Within r2SCAN+rVV10, BaBiF6 in R-3m is found to have a theoretical band gap of 0.00 eV.
In₂Pb₇ in P3̄1m, no. 162 (on the lattice of In2Sn7) was studied in vdW-DF-cx, where its theoretical band gap equals 0.00 eV.
Within hybrid DFT (HSE06), FeN₂Zr₄ in Cmcm, no. 63 (spins ferromagnetic) is found to have a theoretical band gap of 0.00 eV.
InMn₂Rh₃ in P4/mmm, no. 123 (-0.8% uniaxial strain along [001]) was studied in PBEsol+DMFT, where its theoretical band gap equals 0.00 eV.
CH4P2Se in P21212 (at 0.5 GPa) was studied in rVV10, where its theoretical band gap equals 0.54 eV.
Within HISS, beta1-potassium hexafluorouranate(IV) is found to have a theoretical band gap of 5.29 eV.
CdGa₂Te₄ (cadmium gallium telluride) in P4̄2m, no. 111 (on the lattice of MgGa2Te4) was studied in DFT (PBEsol), where its theoretical band gap equals 0.59 eV.
Within hybrid DFT (HSE06), SnGeSi10 in P3m1 is found to have a theoretical band gap of 0.48 eV.